Simulation summary

Within r2SCAN+rVV10 with independent particles and HSE06's gap, at long wavelengths, K$_2$SnTe$_5$ (space group I4/mcm) is found to have a zero-frequency birefringence at the independent-particle level of 1.186 and a n(0) (IPA) of 3.78.
Within r2SCAN with independent particles and HSE06's gap, at long wavelengths, silver zinc pyrophosphate (space group P4$_2$/mnm) is found to have a zero-frequency birefringence at the independent-particle level of 0.013 and a n(0) (IPA) of 1.71.
Within r2SCAN+rVV10 with independent particles and HSE06's gap, at long wavelengths, K$_2$Na$_2$SrP$_2$ (space group R$\bar{3}$m) is found to have a zero-frequency birefringence at the independent-particle level of 0.033 and a n(0) (IPA) of 2.52.
Within r2SCAN+rVV10 with independent particles and HSE06's gap, at long wavelengths, SrCuSeF (space group P4/nmm) is found to have a zero-frequency birefringence at the independent-particle level of 0.133 and a n(0) (IPA) of 2.31.